Calculated properties

PBEsol ΔSCF on r2SCAN+rVV10 geometries run on amorphous InGaZnO4 with 6.9 OH groups/nm², surface Ga atom (bonded to 4 O, and to N of the adsorbate; 1.1 Å below the adsorbate-free surface's top heavy atom) beside the adsorbed product of the step O-In(NMe2)2* + H2O → O-In(NMe2)(OH)* + HNMe2 (earlier: In(NMe2)3 monomer binds at O-H and loses NMe2 as HNMe2), areal coverage of 0.86 per square nanometer (remark: its lab check passed, but had no case like this; one small patch, and a learned potential made the glass; the surface is metastable, as it has a lower form; the product may have lower forms) finished: ΔBE(Ga 2p3/2) vs. the substrate peak = 0.18 eV